| compound | case | method | remark | quadrupole coupling C_Q of ¹⁷O [MHz] | field-gradient asymmetry η |
|---|---|---|---|---|---|
| amorphous InGaZnO4 generated with a cooling rate of 3 K/ps | O atom (neighbours Zn at 1.94 Å (which has 4 O), Zn at 1.97 Å (4 O), Zn at 2.04 Å (4 O), In at 2.08 Å (5 O); 2.96 Å from the defect) at an O vacancy holding one H (charge +1; as H on metal; the missing O was bonded to 3 In; nearest metals In at 2.1 Å, In at 2.1 Å, In at 2.2 Å, Zn at 2.9 Å and Ga at 3.4 Å) | DFT-r2SCAN | such values missed their lab check; a learned potential made the glass; the sign means little, as η is near 1 | -2.43 | 1 |